DFT results

At the PBEsol+D3 level, Ba2SrLa4O9 (space group R3) shows an alloy formation enthalpy from the R3 parent compounds Ba3La4O9 and Sr3La4O9 of -1.604 meV atom⁻¹.